DFT results

diamond cubic Si (Fd-3m), complex formed by an antimony substitutional and nitrogen at an interstitial site, charge 0, atom: Si with 1 N at 1.79 Å, 3 Si at 2.27 to 2.34 Å and 1 Sb at 2.78 Å, 1.8 Å from the defect | PBEsol ΔSCF on r²SCAN geometries (remark: such values missed their lab check; one k-point can split like atoms by about 0.3 eV; the frozen core may make Si's shifts 10 to 20% too large) | core-level Si 2p binding-energy shift (relative to the perfect crystal): 0.34 eV
orthorhombic-phase (100) Hf0.5Zr0.5O2 on top of a-SiO2, Si atom (bonded to 4 O at 1.57 to 1.69 Å; 2.1 Å from the defect's centre; 0.1 Å into the amorphous SiO2 from the interface) at an O vacancy (charge +2; 2.1 Å into the amorphous SiO2 from the interface) in a stack | HSE06 ΔSCF (remark: atoms' shifts narrowly missed their lab check; one small model of the interface; the alloy is an ordered stand-in; includes a wider rearrangement of the stack; the frozen core made Si's shifts 12% too large in test molecules) | core-level Si 2p binding-energy shift (relative to the mean line inside the amorphous SiO2 without the defect): -0.74 eV
Si(001)–SiO2 interface model 3, Si atom (bonded to 3 O at 1.64 Å and 1 Si at 2.43 Å; 1.4 Å into the amorphous SiO2 from the interface) in a stack | PBEsol ΔSCF on HSE06 geometries (remark: atoms' shifts narrowly missed their lab check; one small model of the interface; the frozen core made Si's shifts 12% too large in test molecules; includes this model's interface dipole) | core-level Si 2p binding-energy shift (relative to the mean line inside the Si): 2.85 eV | initial-state part of the Si 2p shift (relative to the mean line inside the Si): 1.66 eV | final-state (screening) part of the Si 2p shift (relative to the mean line inside the Si): 1.19 eV
alpha-quartz O2Si (P3221), complex formed by a phosphorus dopant on a silicon site and an oxygen monovacancy, charge -1, atom: Si with 4 O at 1.63 to 1.88 Å and 1 P at 2.33 Å, 1.2 Å from the defect | HSE06 ΔSCF on r²SCAN geometries (remark: such values missed their lab check; the frozen core may make Si's shifts 10 to 20% too large) | core-level Si 2p binding-energy shift (relative to the perfect crystal): -1.77 eV